[r2SCAN] amorphous Ga-Zn oxide (Ga:Zn = 5:1), O atom (bonded to 3 Ga; 3.61 Å from the defect) at an O vacancy (charge 0; the missing O was bonded to 3 Ga; nearest metals Ga at 1.4 Å, Ga at 1.6 Å, Ga at 2.0 Å, Ga at 2.8 Å and Zn at 3.1 Å) (remark: such values missed their lab check; a learned potential made the glass): ¹⁷O quadrupole coupling C_Q (eQV_zz/h) = 4.32 MHz, quadrupole asymmetry parameter η = 0.41
[harmonic transition-state theory on r2SCAN+rVV10//rev-vdW-DF2] Ru(acac)3* -> Ru(acac)2* + acac* on Ru(10-15), CO precoverage 5.9 per nm², 1.69 nm² cell, acac: acetylacetonate (remark: the same calculation in rev-vdW-DF2 missed its lab check on clean surfaces' barriers; may be too fast, as any rise to the separated fragments isn't counted): log10 of the forward rate constant in s⁻¹ at 200 °C = 8.5, log10 of the forward rate constant in s⁻¹ at 300 °C = 9.3, log10 of the forward rate constant in s⁻¹ at 400 °C = 10.0
[r2SCAN ΔSCF on r2SCAN+rVV10 geometries] Si(100)-(2×1) with two F atoms per dimer, one at each end, C atom (in C6H15O3Si; bonded to 2 H, O and C; one of 3 alike) of reacted Si(OEt)4 (split into C6H15FO3Si (with F from the slab, with no bond to the surface) and C2H5O (on Si)), coverage 0.85 × 10¹⁴ cm⁻² (remark: not checked against measurements; other products may be lower): core-level C 1s binding-energy shift relative to C bonded to 2 H, O and C in gaseous Si(OEt)4 = 0.07 eV, initial-state part of the C 1s shift (relative to C bonded to 2 H, O and C in gaseous Si(OEt)4) = 1.04 eV, final-state (screening) part of the C 1s shift (relative to C bonded to 2 H, O and C in gaseous Si(OEt)4) = -0.97 eV
[TASK on r2SCAN geometries] wurtzite CdS (P63mc) with In on 2.78% of the Cd sites (5.5×10²⁰ cm⁻³), periodic array of neutral dopants, at the undoped r2SCAN+rVV10 lattice, no spin-orbit coupling (remark: the same calculation in HSE06 missed its lab check): calculated doping-induced change in the separation of the host-like conduction and valence band edges = -0.122 eV